DFT results

low-density a-InGaZnO4 (ρ = 5.24 g/cm³), Zn atom (bonded to 4 O at 1.87 to 2.02 Å), non-defective cell, melt-quench realization 3 by r2SCAN (remark: such values missed their lab check; a learned potential made the glass) → zinc-67 quadrupolar coupling C_Q 29.8 MHz, asymmetry ηQ of the quadrupole coupling tensor 0.57
amorphous In-Zn-O with In:Zn = 1:3, Zn atom (bonded to 4 O; 2.64 Å from the defect) at an O vacancy (charge +2; the missing O was bonded to 4 Zn; nearest metals Zn at 2.4 Å, Zn at 2.5 Å, Zn at 2.6 Å, Zn at 2.6 Å and Zn at 3.3 Å) by HSE06 on r2SCAN geometries (remark: such values missed their lab check; a learned potential made the glass; includes a lasting rearrangement of the glass; the sign means little, as η is near 1) → zinc-67 quadrupolar coupling C_Q -23.8 MHz
amorphous indium gallium zinc oxide with an atomic ratio of In:Ga:Zn = 1:3:6, Zn atom (bonded to 4 O at 1.96 to 2.05 Å), non-defective cell, melt-quench realization 1 by HSE06 on r2SCAN geometries (remark: such values missed their lab check; a learned potential made the glass) → zinc-67 quadrupolar coupling C_Q -19.1 MHz